Sr7MgAl16Si16O64 (space group No. 1), spin-unpolarized; r2SCAN; density: 3.02 g/cc; cohesive energy Ec: 6.39 eV per atom